We ran OFR2 on La$_{2}$AgAuIn$_{2}$Ga$_{4}$ (space group #5) and found that its formation energy is -0.6 eV per atom.